Calculated properties

Crystal, Symmetry, Method, Remark, Formation energy from the elements [eV/atom]
cubic Bi₄SiSe₈, F4̄3m, r²SCAN, -, -0.41
ZrTi6C2N5, Cm, r²SCAN, -, -1.72
tetragonal Ti₂Ag₃, I4/mmm, LDA, doubtful: it includes the strain energy of another functional's geometry, 0.08
monoclinic Rb₄IrO₄, C2/m, MACE-MPA-0+D3(BJ) (machine-learned potential), -, -1.36
cubic Mg₂NiAg, Fm3̄m, MACE-MPA-0 (machine-learned potential), -, -0.16
Sn3O4, Pbam, r2SCAN+rVV10, doubtful: it includes the strain energy of another functional's geometry, -1.62
monoclinic FePt₅, C2/m, PBEsol, -, -0.11
TaPt6Ge, P4/mmm, PBEsol, -, -0.47